Calculated properties

undercoordinated Si atom with three O neighbours near the interface in model 3 of SiO2 on Si(001), 3.6 Å into the amorphous SiO2 from interface 2, total charge 0, reaction: Si• + H2S → Si-SH + H / RPBE (remark: one path at one site in one model; not checked against measurements) / energy of the initial state relative to the neutral dangling bond alone and H2S in the gas: 0.37 eV / energy of the final state relative to the neutral dangling bond alone and H2S in the gas: 0.63 eV